Within r2SCAN+rVV10, F adatom on a bare Cu$_2$O(111) slab (adsorbate loading of 0.81 per nm²) (remark: the gap nearly closes, so it's sensitive to the cell and method; distant slab atoms move, so it may depend on the cell's size; the surface is metastable, as it has a lower form) is found to have an adsorbate charge state from Bader charge analysis (net charge, electron gain negative) of -0.71 e, a vacuum-level change caused by the adsorbate of 0.40 eV and a size of the Hirshfeld-partitioned spin moment on the adsorbed species of 0.03 Bohr magnetons.
Within PBE0-D3(BJ)//ωB97X-D3(BJ), I⁻ formation from gaseous FeI(CO)$_3$ by electron-induced ion-pair dissociation, leaving Fe(CO)$_3$⁺ (remark: not checked against measurements; a ground state's spin is unsure) is found to have a 0 K thermochemical limit for the reaction of 6.58 eV.